PtPd3 (Pm-3m), on the lattice of PtNi3 by GGA-PBEsol => wavenumber of the lowest-lying optical phonon at the Brillouin zone centre (negative if imaginary) 222.2 1/cm
NbS4Sc (P2/c, monoclinic) by SevenNet-l3i5 (machine-learned potential) => wavenumber of the lowest-lying optical phonon at the Brillouin zone centre (negative if imaginary) 41.44 1/cm
Cs2F6InLi (P-3m1, trigonal), +0.75% [11-20]/[0001] shear strain by GGA-PBEsol => wavenumber of the lowest-lying optical phonon at the Brillouin zone centre (negative if imaginary) 39.65 1/cm
AlCuIrTi (F-43m, cubic) by GGA-PBEsol => wavenumber of the lowest-lying optical phonon at the Brillouin zone centre (negative if imaginary) 108.9 1/cm, electron-phonon coupling parameter 0.864, 300 K electron mean free path 1.740 nm
Hf2Se3TaTe3 (P3m1, trigonal), -3% (0001) biaxial strain by rVV10 => wavenumber of the lowest-lying optical phonon at the Brillouin zone centre (negative if imaginary) 18.11 1/cm
BeCN2 (I-42d, tetragonal), at a pressure of 6 GPa by r2SCAN meta-GGA => wavenumber of the lowest-lying optical phonon at the Brillouin zone centre (negative if imaginary) 132.4 1/cm, Tr(κL)/3 at 300 K 28.94 W m⁻¹ K⁻¹, κL (⊥ c, 300 K) 22.44 W m⁻¹ K⁻¹, c-axis lattice thermal conductivity at 300 K 41.94 W m⁻¹ K⁻¹, κl,avg (300 K, no isotope scattering) 29.00 W m⁻¹ K⁻¹
As4Be2Ca3Cu2 (P-3m1, trigonal) by HSE06 hybrid DFT => wavenumber of the lowest-lying optical phonon at the Brillouin zone centre (negative if imaginary) 56.33 1/cm
TaSnPtS6 (Cm) by r2SCAN+rVV10 => wavenumber of the lowest-lying optical phonon at the Brillouin zone centre (negative if imaginary) 35.36 1/cm
Al2O8Si2Sr (P-3, trigonal), lattice fixed to that of BaAl2Si2O8 by MACE-MPA-0 (machine-learned potential) => wavenumber of the lowest-lying optical phonon at the Brillouin zone centre (negative if imaginary) 64.54 1/cm
Li2O4PTl (I-42m, tetragonal) by HSE06 hybrid DFT => wavenumber of the lowest-lying optical phonon at the Brillouin zone centre (negative if imaginary) 45.60 1/cm
TaV2MoO6 (R3), at 5 GPa by SevenNet-l3i5 (machine-learned potential) => wavenumber of the lowest-lying optical phonon at the Brillouin zone centre (negative if imaginary) 133.7 1/cm
Mo3TaW2 (Cmm2, orthorhombic) by PET-OMAD-S (machine-learned potential) => wavenumber of the lowest-lying optical phonon at the Brillouin zone centre (negative if imaginary) 59.42 1/cm
InPt2Zn (Pmm2, orthorhombic) by HSEsol => wavenumber of the lowest-lying optical phonon at the Brillouin zone centre (negative if imaginary) 46.01 1/cm
Cs2Na3LiF6 (C2) by GGA-PBEsol => wavenumber of the lowest-lying optical phonon at the Brillouin zone centre (negative if imaginary) 27.76 1/cm, ⟨ε∞⟩ 2.218, directionally averaged long-wavelength refractive index 1.489
GeSiW (I4mm, tetragonal) by HSE06 hybrid DFT => wavenumber of the lowest-lying optical phonon at the Brillouin zone centre (negative if imaginary) 184.6 1/cm
Ba4Hf3O10 (I4/mmm, tetragonal), at a pressure of 8 GPa by r2SCAN meta-GGA => wavenumber of the lowest-lying optical phonon at the Brillouin zone centre (negative if imaginary) 52.16 1/cm, ⟨ε∞⟩ 4.253, directionally averaged long-wavelength refractive index 2.062, double refraction (ne − no) 0.014
PdSeSr2 (R-3m, rhombohedral) by r2SCAN meta-GGA => wavenumber of the lowest-lying optical phonon at the Brillouin zone centre (negative if imaginary) 83.25 1/cm, Tr(κL)/3 at 300 K 3.115 W m⁻¹ K⁻¹, κL (⊥ c, 300 K) 2.885 W m⁻¹ K⁻¹, c-axis lattice thermal conductivity at 300 K 3.575 W m⁻¹ K⁻¹, κl,avg (300 K, no isotope scattering) 3.179 W m⁻¹ K⁻¹
MoSi2-type Ti2Pd (I4/mmm) by HSE03 => wavenumber of the lowest-lying optical phonon at the Brillouin zone centre (negative if imaginary) 149.1 1/cm
NaAg2TlCl6 (R3) by r2SCAN meta-GGA => wavenumber of the lowest-lying optical phonon at the Brillouin zone centre (negative if imaginary) 37.62 1/cm
Br2K (C2/m, monoclinic), +4.5% (100) biaxial strain by r2SCAN meta-GGA => wavenumber of the lowest-lying optical phonon at the Brillouin zone centre (negative if imaginary) 29.33 1/cm
Cu2O4Sr (I4_1/a, tetragonal) by PET-OMat-S (machine-learned potential) => wavenumber of the lowest-lying optical phonon at the Brillouin zone centre (negative if imaginary) 132.2 1/cm, Tr(κL)/3 at 300 K 11.06 W m⁻¹ K⁻¹, κL (⊥ c, 300 K) 10.93 W m⁻¹ K⁻¹, c-axis lattice thermal conductivity at 300 K 11.34 W m⁻¹ K⁻¹, κl,avg (300 K, no isotope scattering) 11.13 W m⁻¹ K⁻¹
AuO6Sr2Y (Fm-3m, cubic) by optPBE-vdW => wavenumber of the lowest-lying optical phonon at the Brillouin zone centre (negative if imaginary) -164.6 1/cm
CdMg3O4 (P3m1, trigonal) by GGA-PBEsol => wavenumber of the lowest-lying optical phonon at the Brillouin zone centre (negative if imaginary) 57.47 1/cm
NaTlCdTe2 (C2/m) by r2SCAN meta-GGA => wavenumber of the lowest-lying optical phonon at the Brillouin zone centre (negative if imaginary) 24.65 1/cm